monoclinic Na₃LuAt₆ (space group C2/m), wavelength: 193 | HSE | refractive index at 193 nm on HSE06's bands: 2.27 | birefringence at 193 nm on HSE06's bands: 0.202
monoclinic LuBi₃O₆ (space group P2/c), wavelength: 193 | HSE | refractive index at 193 nm on HSE06's bands: 2.44 | birefringence at 193 nm on HSE06's bands: 0.282
monoclinic CuAl₂GeSiAs₅ (space group C2), wavelength: 193 | HSE | refractive index at 193 nm on HSE06's bands: 1.79 | birefringence at 193 nm on HSE06's bands: 0.048
tetragonal ZrOS (space group P4/nmm), wavelength: 193 | HSE | refractive index at 193 nm on HSE06's bands: 2.67 | birefringence at 193 nm on HSE06's bands: 0.133
rhombohedral AgScO₂ (space group R3̄m), wavelength: 193 | HSE | refractive index at 193 nm on HSE06's bands: 2.66 | birefringence at 193 nm on HSE06's bands: 0.142
monoclinic Tl₃MoF₆ (space group C2/m), wavelength: 193 | HSE | refractive index at 193 nm on HSE06's bands: 1.98 | birefringence at 193 nm on HSE06's bands: 0.567
tetragonal PbGd₂S₄ (space group I4̄2d), wavelength: 193 | HSE | refractive index at 193 nm on HSE06's bands: 2.01 | birefringence at 193 nm on HSE06's bands: 0.198
Tl3MoBrF5 (space group Cm), wavelength: 193 | HSE | refractive index at 193 nm on HSE06's bands: 2.30 | birefringence at 193 nm on HSE06's bands: 0.365
cubic HfOS (space group P2₁3), wavelength: 193 | HSE | refractive index at 193 nm on HSE06's bands: 3.01 | birefringence at 193 nm on HSE06's bands: 0.000
Mg5CdS6 (space group C2/m), wavelength: 193 | HSE | refractive index at 193 nm on HSE06's bands: 3.38 | birefringence at 193 nm on HSE06's bands: 0.056
orthorhombic TaON (space group Pmn2₁), wavelength: 193 | HSE | refractive index at 193 nm on HSE06's bands: 1.91 | birefringence at 193 nm on HSE06's bands: 0.385
PbCm2S4 (space group I-42d), wavelength: 193 | HSE | refractive index at 193 nm on HSE06's bands: 2.13 | birefringence at 193 nm on HSE06's bands: 0.035
CrH3 (space group R-3c), wavelength: 193 | HSE | refractive index at 193 nm on HSE06's bands: 1.99 | birefringence at 193 nm on HSE06's bands: 0.110
tetragonal PbLa₂S₄ (space group I4̄2d), wavelength: 193 | HSE | refractive index at 193 nm on HSE06's bands: 1.94 | birefringence at 193 nm on HSE06's bands: 0.062
KLaPt2O6 (space group Pmn21), wavelength: 193 | HSE | refractive index at 193 nm on HSE06's bands: 1.47 | birefringence at 193 nm on HSE06's bands: 0.193
Mg3CdS4 (space group Pm-3m), wavelength: 193 | HSE | refractive index at 193 nm on HSE06's bands: 3.14 | birefringence at 193 nm on HSE06's bands: 0.000
cubic LiTl₂MoF₆ (space group Fm3̄m), wavelength: 193 | HSE | refractive index at 193 nm on HSE06's bands: 2.25 | birefringence at 193 nm on HSE06's bands: 0.000
triclinic Bi₈TiF₆ (space group P1), wavelength: 193 | HSE | refractive index at 193 nm on HSE06's bands: 0.91 | birefringence at 193 nm on HSE06's bands: 0.239
orthorhombic Bi₂O₂S (space group Pnnm), wavelength: 193 | HSE | refractive index at 193 nm on HSE06's bands: 1.80 | birefringence at 193 nm on HSE06's bands: 0.421